{"formula": "interstitial F at the Σ5 (310)[001] symmetric tilt grain boundary in fluorite CoSi2", "case": "1.12 solute atoms per nm²", "xc": "PBEsol", "remark": "not checked against measurements; a lower structure may exist", "segregation energy at the most favourable site relative to the corresponding bulk CoSi2 site, negative if bound [eV]": -1.29}
{"formula": "magnesium aluminium oxide spinel", "case": "Cd_Mg", "xc": "DD-RSH-CAM", "r_min(Cd–O), charge state q = +1 [Å]": 2.04, "Δr(Cd) from the lattice site, q = +1 [Å]": 0.12, "r_min(Cd–O), charge state q = 0 [Å]": 2.07, "Δr(Cd) from the lattice site, q = 0 [Å]": 0.00, "r_min(Cd–O), charge state q = -1 [Å]": 2.14, "Δr(Cd) from the lattice site, q = -1 [Å]": 0.01}
{"formula": "Si3N4 on polar GaN surfaces", "case": "N atom (bonded to 3 Si at 1.75 to 1.86 Å; 3.3 Å from the defect's centre; 2.8 Å into the amorphous Si3N4 from the interface at the N face (000-1) of GaN) at interstitial H (charge +1; 0.2 Å into the amorphous Si3N4 from the interface at the N face (000-1) of GaN) in a stack", "xc": "r²SCAN ΔSCF on HSE06 geometries", "remark": "atoms' shifts narrowly missed their lab check; one small model of the interface; includes this model's interface dipole", "N 1s BE shift (reference: mean line position inside defect-free GaN) [eV]": 0.93}
{"formula": "rhombohedral moly disulfide", "case": "Gd_Mo", "xc": "HSE06", "r_min(Gd–S), charge state q = -1 [Å]": 2.61, "Δr(Gd) from the lattice site, q = -1 [Å]": 0.01, "r_min(Gd–S), charge state q = -2 [Å]": 2.61, "Δr(Gd) from the lattice site, q = -2 [Å]": 0.01, "r_min(Gd–S), charge state q = -3 [Å]": 2.61, "Δr(Gd) from the lattice site, q = -3 [Å]": 0.02}
{"formula": "diamond cubic Si", "sg": "Fd-3m", "case": "Ga on Si's site next to interstitial Co, charge 0, spin 1, about C3v symmetry", "xc": "HSE06", "net unpaired spin on all cobalt atoms combined [electrons]": 1.81, "net unpaired spin on all gallium atoms combined [electrons]": 0.05, "net unpaired spin on all silicon atoms combined [electrons]": 0.14}
{"formula": "Tb-doped polar orthorhombic ZrO2 (Pca2₁) with Tb on 6.25% of cation sites and charge-compensating vacancies on 1.56% of O sites", "case": "stress-free, one quasi-random Zr30Tb2O63 cell", "xc": "HSE06 on r²SCAN+rVV10 geometries", "remark": "not checked against measurements; 4f levels left out", "computed bandgap energy (counting any defect levels) [eV]": 5.0}
{"formula": "initially pristine α-MoO3(010) with HF adsorbed at 5.4 nm⁻²", "case": "1.29 nm² cell", "xc": "r²SCAN+rVV10", "remark": "a rebuilt layer, which a real surface needn't reach; the slab may be too thin", "total number of ruptured back bonds in the cell": 7}
{"formula": "gas-phase proton-transfer reaction Sn(CH3)4 + CH3CH2OH → Sn(CH3CH2O)(CH3)3 + CH4", "xc": "r²SCAN-D4//ωB97X-D3(BJ)", "remark": "the same calculation in ωB97M-V missed its lab check on activation energies", "activation enthalpy at 298 K relative to the separated reactants on the singlet surface [kJ/mol]": 109.8}
{"formula": "Si-Si bond-breaking attack of OH⁻(aq) on the Si(SiH3)(OH)2-SiH3 cluster model of silicon", "case": "no further explicit waters, etchant at 1 mol/L, associative path", "xc": "LC-ωPBE-D3(BJ)/SMD//B3LYP-D4", "remark": "this method missed its lab check; with so few waters the barrier may be far off", "largest free energy barrier at 25 °C measured from the reactants or any preceding minimum [kJ/mol]": 56.0, "log10 k (Eyring, per bond, k in s⁻¹, 25 °C, 1 M etchant)": 3.0}
{"formula": "amorphous InGaO_x (In/Ga = 2/1)", "case": "O atom (of a hydroxyl; neighbours In at 2.18 Å (which has 4 O), In at 2.23 Å (6 O), In at 2.32 Å (7 O); H at 0.980 Å; 0.98 Å from the defect) at interstitial H (charge -1; as a hydroxyl; nearest metals In at 2.6 Å, In at 2.8 Å, In at 2.8 Å, In at 2.8 Å and Ga at 2.8 Å)", "xc": "r²SCAN", "remark": "such values missed their lab check; a learned potential made the glass; metals trap two of the electrons, and in HSE06 such forms are almost never as stable as charge +1; includes a lasting rearrangement of the glass", "¹⁷O NMR quadrupolar coupling parameter C_Q [MHz]": -5.81, "EFG tensor asymmetry": 0.61}
{"formula": "aqueous-phase HF2⁻ attack cleaving the Zr–N linkage of the Zr(OH)3-NHZr(OH)3 cluster representing an oxidized zirconium nitride surface", "case": "3 further explicit waters, etchant at 1 mol/L, a path on which the metal first binds the new group", "xc": "ωB97M-V/SMD//B3LYP-D4", "remark": "this method missed its lab check; includes the metal's uptake of water; the metal may hold too few waters; forms with a further bridge, which can be much lower, were left out", "electronic energy of the product complex relative to the isolated reactants [kJ/mol]": -350.4}
{"formula": "rutile germanium(IV) oxide", "sg": "No. 136", "case": "Y_Ge, net spin 2 μB at charge +1 and 1 μB at charge 0", "xc": "DD-r²SCAN", "remark": "such values missed their lab check", "effective vibrational quantum ħΩ at charge +1 along the generalized coordinate Q between charge states +1 and 0 [meV]": 35, "lattice relaxation energy in charge state 0, starting from the relaxed structure of charge state +1 [eV]": 1.50, "S (q = 0, from the q = +1 geometry)": 33, "effective vibrational quantum ħΩ at charge 0 along the generalized coordinate Q between charge states +1 and 0 [meV]": 39, "emission bandwidth at 0 K for electron capture by a center of charge +1 [eV]": 0.63}
{"formula": "amorphous In-Ga-Zn oxide (In:Ga:Zn = 1:2:1)", "case": "Ga atom (with a share of the trapped electrons; neighbours O at 1.95, 2.01 and 2.14 Å; nearest metal Zn at 2.51 Å; 1.68 Å from the defect) at an O vacancy (charge 0; the missing O was bonded to 1 In, 1 Ga and 1 Zn; nearest metals Ga at 1.7 Å, Zn at 1.7 Å, In at 2.9 Å, Ga at 3.1 Å and Ga at 3.2 Å)", "xc": "r²SCAN", "remark": "a learned potential made the glass; includes a lasting rearrangement of the glass", "number of s electrons gained within the atom's sphere on introducing the defect": 0.21}
{"formula": "a-In–Ga–Zn–O with cation ratio In:Ga:Zn = 1:4:1", "case": "O atom (bonded to 3 Ga; 3.60 Å from the defect) at interstitial H (charge -1; as H on metal; nearest metals Ga at 1.7 Å, Ga at 1.8 Å, Ga at 2.7 Å, Ga at 2.9 Å and Zn at 3.2 Å)", "xc": "r²SCAN", "remark": "not checked against measurements; a learned potential made the glass; usually not the lowest form at this charge; without the cell's charged background, about 0.2 eV higher per unit of positive charge; with the core hole its sign may differ", "initial-state O 1s core-level binding energy shift relative to the O average in the defect-free film [eV]": -0.16, "O 1s BE shift (initial state only, same atom, defective minus pristine) [eV]": -0.34}
{"formula": "gaseous NbF5(SMe2)", "case": "name: (dimethyl sulfide)pentafluoroniobium", "xc": "ωB97M-V without VV10//ωB97X-D3(BJ)", "μ [D]": 4.71}
{"formula": "HF-mediated Si–O bond scission in the SiO2 model cluster SiF3-OSi(OH)3 in water", "case": "2 further explicit waters, etchant at 1 mol/L, associative path", "xc": "ωB97M-V/SMD//B3LYP-D4", "remark": "this method missed its lab check", "ΔG of the reactant complex vs. separated reactants (25 °C) [kJ/mol]": 18.6, "ΔG‡(TS1) vs. separated reactants (Si–F formation + H transfer, 25 °C) [kJ/mol]": 31.4, "G(first intermediate, adduct) − G(separated reactants) at 25 °C [kJ/mol]": 2.5, "free energy of the Si–O bond-forming/H-transfer transition state TS2 at 25 °C relative to the reactants at infinite separation [kJ/mol]": 38.4, "relative free energy at 25 °C of the adduct formed as the second intermediate, with the sum of the isolated reactants set to zero [kJ/mol]": 6.9, "ΔG(TS3, Si–O cleavage + H transfer) vs. separated reactants at 25 °C [kJ/mol]": 23.7}
{"formula": "monoclinic ZrO2", "sg": "P21/c", "case": "N on O's site next to Y on Zr's site, charge +1, at a 3-fold site of O, C1 symmetry, atom: the defect's N, with 1 O, 2 Zr and 1 Y as neighbours", "xc": "r²SCAN", "on-site force constant along the stiffest axis (all other atoms fixed) [eV/Å²]": 29.7, "middle eigenvalue of the on-site force-constant matrix with all other atoms held fixed [eV/Å²]": 16.5, "lowest eigenvalue of the single-atom Hessian (all other atoms frozen) [eV/Å²]": 5.55}
{"formula": "(Ge2O)≡Sb in place of (Ge2O)≡Ge• near the Al2O3/Ge(001) interface", "case": "0.8 Å into the Ge from interface 1, the upper (001) face of Ge against Al2O3", "xc": "HSE06", "remark": "one site in one model; this method missed its lab check", "one third of the trace of the 121Sb hyperfine tensor A, atom with the most spin, charge state -1 [MHz]": -187.7}
{"formula": "(10-10) face of beta-Si3N4 carrying 4.5 NH2 sites and 4.5 NH sites per nm²", "case": "band of the antisymmetric N-H stretch of weakly hydrogen-bonded NH2 bonded to Si (one mode per cell) at the reacting site after the step N-H* + Hf(NMe2)4 → N-Hf(NMe2)3* + HNMe2, 1.3 nm² cell", "xc": "rev-vdW-DF2", "remark": "such values missed their lab check in r2SCAN+rVV10; the product may have lower forms", "harmonic vibrational frequency [1/cm]": 3410}
{"formula": "ordered Hf0.5Zr0.5O2", "sg": "No. 7", "case": "Ga_Hf–Si_Hf, polar orthorhombic phase, Hf and Zr in alternate (001) planes, charge -1, C1 symmetry, local vibrational mode: the 3rd highest of 3", "xc": "r²SCAN", "remark": "its lab check passed, but had no case like this", "harmonic frequency [1/cm]": 837, "ω_harm (defect ²⁸Si → ³⁰Si) [1/cm]": 826, "harmonic LVM frequency with one ¹⁶O located 1.66 Å from the defect Si replaced by ¹⁸O [1/cm]": 823}
{"formula": "wurtzite AlN", "sg": "P63mc", "case": "Be on Al's site next to Ga on Al's site, charge -1, atom: Be with 4 N at 1.82 to 1.84 Å, part of the defect", "xc": "r²SCAN ΔSCF", "remark": "such values missed their lab check, which had only other elements; functionals differ on Be's initial-state shifts", "initial-state Be 1s binding-energy shift with respect to the Be_Al defect with charge -1 [eV]": -0.03, "final-state component of the Be 1s CLS (vs. Be_Al with q = -1) [eV]": 0.00}
{"formula": "TiSi2", "sg": "Fddd", "case": "free-standing 1.24 nm thick (010) film, with a the shortest axis and c the longest, 18 atomic layers, both faces Si-terminated and cut 0.72 Å above the next Ti layer, with 4.9 Cl atoms/nm² adsorbed in an ordered layer on the top face", "xc": "r²SCAN", "density of states at the Fermi energy per conductor atom [states/(eV atom)]": 0.369}
{"formula": "interstitial O near the interface of SiO2 on 4H-SiC(11-20)", "case": "0.8 Å into the amorphous SiO2 from interface 1, bonded to 2 Si at charge 0, bonded to 2 Si at charge -2", "xc": "HSE06", "remark": "one site in one model; a metastable level; its rebonding leaves an atom further out short of a bond; the defect moves or rebonds away from this site; its depth differs with its charge; this method missed its lab check; includes rebonding", "configuration-coordinate difference ΔQ between the 0 and -1 charge states [amu^½ Å]": 20.9}
{"formula": "oxygen at a Σ5 (001) twist grain boundary in face-centered cubic iridium", "case": "substituting for Ir, 2.71 solute atoms per nm²", "xc": "PBEsol + spin-orbit coupling + Landauer transport", "remark": "the same calculation in r2SCAN missed its lab check on pure metals' clean boundaries; may not be converged", "impurity-induced excess boundary resistance (resistance × area) [fΩ m²]": 0.182, "area-specific resistance [fΩ m²]": 0.794, "mean electron reflection probability [%]": 60.4, "areal Landauer conductance [×10¹⁵ S/m²]": 0.7609}
{"formula": "amorphous InZnO_x (In/Zn = 2/1)", "case": "Zn atom (bonded to 4 O at 1.94 to 2.08 Å), defect-free, quenched sample 4", "xc": "r²SCAN", "remark": "such values missed their lab check; a learned potential made the glass; the sign means little, as η is near 1", "⁶⁷Zn NMR quadrupolar coupling parameter C_Q [MHz]": 18.1, "EFG tensor asymmetry": 0.97}
{"formula": "dissociation of adsorbed N2H4 into adsorbed NH2NH and H on the Rh(111) surface precovered with 1.9 MeCp ligands per nm²", "case": "1.57 nm² cell", "xc": "harmonic transition-state theory on rev-vdW-DF2", "remark": "this method missed its lab check on clean surfaces' barriers", "decadic logarithm of the forward rate coefficient in s⁻¹ at 200 °C": 6.4, "decadic logarithm of the forward rate coefficient in s⁻¹ at 300 °C": 7.4, "decadic logarithm of the forward rate coefficient in s⁻¹ at 400 °C": 8.1, "base-10 logarithm of the per-site reverse rate constant in s⁻¹ at 300 °C and unit coverages": 3.9}
{"formula": "a-In–Ga–Zn–O with cation ratio In:Ga:Zn = 3:1:1", "case": "O atom (bonded to 2 In and 2 Ga; 3.01 Å from the defect) at an O vacancy holding two H (charge +2; as one H on metal and a hydroxyl; the missing O was bonded to 2 In and 1 Ga; nearest metals Ga at 1.7 Å, In at 2.3 Å, In at 2.9 Å, In at 3.3 Å and Zn at 3.4 Å)", "xc": "r²SCAN", "remark": "such values missed their lab check; a learned potential made the glass; includes a lasting rearrangement of the glass", "¹⁷O NMR quadrupolar coupling parameter C_Q [MHz]": 4.60, "EFG tensor asymmetry": 0.35}
{"formula": "In at the Σ7 (321)[-111] symmetric tilt grain boundary in bcc Mo", "case": "one solute atom per 0.93 nm²", "xc": "r²SCAN", "remark": "this method missed its lab check", "solute segregation energy to the lowest-energy site from a substitutional site in bulk Mo (negative if bound) [eV]": -0.91}
{"formula": "bare (100) face of TiN", "case": "surface N atom (bonded to 5 Ti, and to Ta of the adsorbate; 0.1 Å above the adsorbate-free surface's top heavy atom) beside intact adsorbed TaF5, coverage 0.86 per nm²", "xc": "RPBE ΔSCF on r²SCAN+rVV10 geometries", "remark": "its lab check passed, but had no case like this", "N 1s core-level binding energy (CLBE, Fermi-level reference, aligned to one measured peak) [eV]": 397.64, "N 1s core-level shift with respect to the substrate line [eV]": 0.42}
{"formula": "bare rutile TiO2(110)", "case": "ordered monolayer of the alcohol C8H18O (R-OH → RO* + H*, R = octyl, H* on a surface anion), 2.61 molecules per nm², 1 per cell", "xc": "r²SCAN+rVV10 on rev-vdW-DF2 geometries", "remark": "this kind of calculation missed its lab check; sensitive to the slab's thickness; such changes were mostly too negative", "coating-induced work function change Δφ from the vacuum level shift under flat-band conditions [eV]": -1.33}
{"formula": "gas-phase dissociative ionization e⁻ + In(MeCp)Me → In(MeCp)⁺ + CH3 + 2 e⁻", "xc": "CCSD(T)//ωB97X-D3(BJ)", "remark": "not checked against measurements; a structure keeps a stray imaginary mode", "thermochemical reaction threshold ΔE(0 K) [eV]": 7.78}
{"formula": "rutile TiO2 with 1 P for Ti and 1 N for O in 16 formula units", "case": "lowest arrangement found, stress-free, space group Cm, the ideal rutile cell's axes a ≤ b, single domain at 0 K and fixed strain", "xc": "r²SCAN+rVV10 with PBEsol's Born charges and ε∞", "remark": "this method missed its lab check; the rutile cell is partly reconstructed; the rutile cell can't hold a distortion that may lower it; the cell is polar, so this may be a frozen ferroelectric's response; undoped rutile TiO2 comes out much too soft", "Tr(ε_static)/3": 96.5, "total (electronic + ionic) dielectric constant along a": 66.3, "b-axis static k value": 74.8, "total (ionic + electronic) dielectric constant in the c direction": 149}